First-principles data

rutile GeO2 (space group P4_2/mnm), C atom occupying an O lattice site (C(O)), q = -1, 1 unpaired spin
functional: DFT-PBEsol
on-site force constant of C along the softest direction: 6.3 eV/Å²
on-site IFC of C (intermediate axis): 26.6 eV/Å²
on-site IFC of C (stiffest axis): 40.3 eV/Å²